Simulation summary

r2SCAN run on Au₂InSn₂ intermetallic (space group P6₃/mmc) finished: ρ = 10.38 g/cm³, average nearest-neighbor distance = 2.837 Å, length of lattice vector a = 4.576 Å, unit-cell parameter c = 13.16 Å, mean distance between the tin site and the 4 closest atoms = 2.809 Å